With DFT-LDA, we obtain for hexagonal SnW2NbS8 (space group P-6m2, No. 187) a density of states within about 0.4 eV of the Fermi level of 0.257 states/eV per atom. Calculations on Hf incorporated on the Zr sublattice in hexagonal ZrN (space group P6_3/mmc, No. 194) (doped with 25% hafnium) with r2SCAN meta-GGA yield a density of states within about 0.4 eV of the Fermi level of 0.271 states/eV per atom. With DFT-LDA, we obtain for the (11-20) facet of hexagonal SiPb (space group P6_3mc, No. 186) (8.8 Å thin film) an electron affinity of 4.5 eV. With DFT (PBEsol), we obtain for the (001) facet of monoclinic Co3Se4 (5.3 Å thin film) a surface energy of 1.0 J/m². With DFT (PBEsol), we obtain for monoclinic Hf2GeSi3N8 (space group Pm, No. 6) a volume of 13 Å³ per atom. With r2SCAN+D3(BJ), we obtain for the (11-20) facet of rhombohedral Al2CS (space group R3m, No. 160) (3.5 Å thin film) (remark: doubtful: it includes the strain energy of another functional's geometry) a surface energy of 0.9 J/m². With PBE+D3(BJ), we obtain for Ge substituting for Ga in GaS (space group R-3m) (under +2.4% of biaxial strain in the (0001) plane, 1 in 14) a lattice constant a of 3.703 Å, a lattice constant c of 22.73 Å, a mean distance from the doped site to its 4 nearest neighbours of 2.480 Å and a change in volume per atom of 0.164 %. Calculations on the (001) facet of tetragonal Cu2Co (space group I4/mmm, No. 139) (22.0 Å thin film) with DFT-LDA yield a net moment of 0.5 μB per atom. With r2SCAN meta-GGA, we obtain for the (010) facet of orthorhombic Sc5YN6 (space group Cmmm, No. 65) (13.6 Å thin film) a theoretical smallest direct gap of 0.408 eV. Calculations on trigonal Zn5MgS4Te2 (space group P3m1, No. 156) with SevenNet-l3i5 (machine-learned potential) yield an energy of formation of -0.7 eV per atom. With PBEsol+U, we obtain for a sheet of WMoO4 (space group Cm) (3 layers) an ionization potential of 6.4 eV. With DFT (PBEsol), we obtain for a (001) film of Ru2Al3 (about 14 Å thick, with Co for the outermost Al) a mean distance to the nearest neighbour of 2.500 Å, a height between the outermost atoms of 12.29 Å and a distance from a replaced site to the nearest atom of the rest of the film of 2.422 Å. With PBEsol+D3, we obtain for a sheet of SnSSe (space group C2/m) (2 layers) an electron affinity of 5.4 eV. With GLLB-SC, we obtain for a nanosheet of monoclinic ZrHfO4 (space group C2/m, No. 12) (1 layer thick) a theoretical smallest direct gap of 7.720 eV. Calculations on a neutral N vacancy (site 2 of 4) in monoclinic Zr3Hf2CN4 (space group Cm, No. 8) (30-site supercell) with DFT (PBEsol) yield a density of states within about 0.4 eV of the Fermi level of 0.290 states/eV per atom. With DFT (PBEsol), we obtain for Nb incorporated on the W sublattice in rhombohedral WZrLi2O6 (space group R3, No. 146) (site fraction 1/4) a lattice constant a of 5.172 Å, a lattice constant c of 13.93 Å, a mean distance from the doped site to its 6 nearest neighbours of 1.985 Å and a change in volume per atom of 0.674 %.